Calculated properties

CdCl2 (cadmium dichloride) (R-3m, no. 166)
functional: DFT (PBE)
maximum phonon frequency at Γ with the non-analytical term correction: 221 cm⁻¹

hexagonal magnesium diboride
functional: DFT (PBE)
remark: the same as without the splitting, since it is a metal in PBE
maximum phonon frequency at Γ with the non-analytical term correction: 686 cm⁻¹

BiTeI (bismuth tellurium iodide) (P3m1, no. 156)
functional: DFT (PBEsol)
maximum phonon frequency at Γ with the non-analytical term correction: 152 cm⁻¹

NaCl-type strontium monosulfide
functional: r2SCAN+D3
maximum phonon frequency at Γ with the non-analytical term correction: 294 cm⁻¹
longitudinal optical phonon frequency at the Γ point: 294 cm⁻¹
measured: zone-centre LO phonon = 282 cm⁻¹

Ta4AlC3 (P63/mmc)
functional: B3LYP
remark: the same as without the splitting, since it is a metal in B3LYP
maximum phonon frequency at Γ with the non-analytical term correction: 682 cm⁻¹

orthorhombic diantimony triselenide (Pnma, no. 62)
functional: PBEsol, harmonic, on the crystal relaxed again in that
maximum phonon frequency at Γ with the non-analytical term correction: 215 cm⁻¹

ZrS3 (zirconium trisulphide) (P2_1/m, no. 11)
functional: r2SCAN0
maximum phonon frequency at Γ with the non-analytical term correction: 571 cm⁻¹

Cu3N (Pm-3m)
functional: DFT-LDA
remark: the same as without the splitting, since it is a metal in LDA
maximum phonon frequency at Γ with the non-analytical term correction: 703 cm⁻¹